NbW3CN3 [P-6m2], W-site Ta, 1 in every 9 substituted
functional: PET-MAD-S 1.6 (machine-learned potential)
substitution energy: -2.01 eV

LuCuAs2 [P4/nmm], Cu-site Co, 1 in every 8 substituted
functional: SevenNet-0 (machine-learned potential)
substitution energy: -0.06 eV

CsHS2O7 [P-1], O-site N (site 7 of 7), 1 in every 28 substituted
functional: DFT-PBEsol
substitution energy: 3.90 eV

W3MoS7Te [P3m1], Bi substituting for Te, 1 in 4
functional: r2SCAN+rVV10
substitution energy: 1.36 eV

W3MoSe7Te [Pm], Se-site Cl (site 5 of 7), 1 in every 28 substituted
functional: HSE06+D3(BJ)
substitution energy: 1.41 eV

Pb3SnS4 [Pm], Sb substituting for Sn, 1 in 4
functional: rVV10
remark: doubtful
substitution energy: 1.06 eV

Sc4RuAg [P4/mmm], Ru-site Pt, 1 in every 4 substituted
functional: DFT-PBEsol
substitution energy: -0.99 eV

MgZrRhAl [F-43m], Cd substituting for Al, 1 in 8
functional: MS1
remark: doubtful: it includes the strain energy of another functional's geometry
substitution energy: 1.17 eV

tetragonal zircon BiVO4 [I41/amd], Ag substituting for Bi, 1 in 8
functional: WC
substitution energy: 5.71 eV

Ba3Mg2Cu2Sb4 [P-3m1], Sb-site Bi (4-fold site), 1 in every 16 substituted
functional: MACE-MPA-0 (machine-learned potential)
substitution energy: 0.43 eV

ordered Zr0.75Ti0.25Rh [P4/mmm], Zr-site Na (12-fold site), 1 in every 12 substituted
functional: DFT-PBEsol
substitution energy: 1.55 eV

Ag2ZnSiS4 [Pc], S-site Cl (site 2 of 4), 1 in every 16 substituted
functional: PET-OMat-S (machine-learned potential)
substitution energy: 0.14 eV

MgMnIn4S8 [R3m], S-site Cl (next to 3 In and 1 Mg), 1 in every 16 substituted
functional: r2SCAN+rVV10
remark: not the ground state; doubtful: it includes the strain energy of another functional's geometry
substitution energy: 0.18 eV

SnSb2Te4 [R-3m], Sb-site Na, 1 in every 8 substituted
functional: DFT-PBEsol
remark: doubtful: it includes the strain energy of another functional's geometry
substitution energy: -0.74 eV

MoRu4Ni3 [Pmm2], Ru-site Co (next to 4 Mo, 4 Ni and 4 Ru), 1 in every 16 substituted
functional: DFT-r2SCAN
substitution energy: 0.40 eV

famatinite Cu3SbS4, Sb-site Hf, 1 in every 4 substituted
functional: DFT-HSE06
remark: doubtful: it includes the strain energy of another functional's geometry
substitution energy: -3.39 eV